First-principles data

An O atom (bonded to 2 Ga and 2 Zn at 1.87 to 2.36 Å) in amorphous InGaZnO4 (defect-free, quenched sample 5) was studied in HSE06 on r²SCAN geometries (remark: such values missed their lab check; a learned potential made the glass), where its oxygen-17 quadrupolar coupling C_Q equals -3.66 MHz.
A C atom (in C4H10AlO; bonded to 3 H and C; one of 2 alike) of the adsorbed product of the step O-H* + AlMe2(OiPr) → O-AlMe(OiPr)* + CH4 on hydroxylated α-Al2O3(0001) (15.3 bridging OH/nm²) (coverage 0.73 × 10¹⁴ cm⁻²) was studied in r²SCAN+rVV10 (remark: the product may have lower forms), where its C–H bond length equals 1.09 Å, its C–C bond length equals 1.52 Å and its vertical distance above the highest heavy atom of the adsorbate-free surface equals 4.3 Å.